First-principles data

According to PBEsol, a single Co adatom on Ti(0001) (remark: the program warned about an electronic state; functionals disagree on its spin) has an adatom–Ti bond length (shortest) at the most stable site of 2.26 Å, a zad − z_top(clean) at the lowest-energy site of 1.50 Å and a magnitude of the adatom's Hirshfeld magnetic moment (spin only) at the lowest-energy site of 0.01 Bohr magnetons.
At the rev-vdW-DF2 level, a single C adatom on bare Ti-terminated TiN(111) (remark: the program warned about an electronic state) shows a distance to the closest Ti atom at the transition state for the easiest surface hop of 1.93 Å, an adatom z coordinate at the saddle point of the easiest hop, with the clean surface's topmost atom at z = 0 of 1.28 Å, a Bader charge at the saddle point of the lowest-barrier hop of -1.39 e and an abs(ms) of the adatom from Hirshfeld partitioning, saddle point of the lowest-barrier hop of 0.01 Bohr magnetons.
According to PBEsol, a single W adatom on one layer of pseudomorphic Ti on Ta(110) (remark: the program warned about an electronic state; the added element's arrangement is assumed) has a distance to the closest Ti atom at the transition state for the easiest surface hop of 2.33 Å, an adatom z coordinate at the saddle point of the easiest hop, with the clean surface's topmost atom at z = 0 of 1.70 Å, a Bader charge at the saddle point of the lowest-barrier hop of -1.00 e and an abs(ms) of the adatom from Hirshfeld partitioning, saddle point of the lowest-barrier hop of 0.46 Bohr magnetons.